Q: What does PET-OMat-S (machine-learned potential) give for Nb5VN3 in Cm (remark: without LO-TO splitting)?
A: The highest optical phonon frequency at Γ is 586 cm-1.

Q: What does MEAM (force field) give for MnFe<sub>2</sub>Ni<sub>3</sub> in Pmmm (remark: without LO-TO splitting)?
A: The highest optical phonon frequency at Γ is 267 cm-1.